DFT results

We ran HSE06 on r2SCAN geometries on the 24 In atoms in InGaZnO₄ (amorphous, low density, 5.24 g/cm³) (quenched sample no. 2, free of defects) (remark: such values missed their lab check, which had only other elements; a learned potential made the glass) and found that its site-averaged absolute value of C_Q for ¹¹⁵In (all In sites) is 221 MHz, its mean absolute ¹¹⁵In quadrupolar coupling constant C_Q over the 3 sites coordinated by 4 O atoms is 327 MHz, its mean absolute ¹¹⁵In quadrupolar coupling constant C_Q over the 13 sites coordinated by 5 O atoms is 234 MHz and its mean absolute ¹¹⁵In quadrupolar coupling constant C_Q over the 7 sites coordinated by 6 O atoms is 154 MHz.

We ran r2SCAN meta-GGA on the 32 In atoms in In-Ga-Zn oxide (amorphous, 4:2:3 metal atomic ratio) (quenched sample no. 4, free of defects) (remark: such values missed their lab check, which had only other elements; a learned potential made the glass) and found that its site-averaged absolute value of C_Q for ¹¹⁵In (all In sites) is 209 MHz, its mean absolute ¹¹⁵In quadrupolar coupling constant C_Q over the 14 sites coordinated by 5 O atoms is 223 MHz and its mean absolute ¹¹⁵In quadrupolar coupling constant C_Q over the 17 sites coordinated by 6 O atoms is 198 MHz.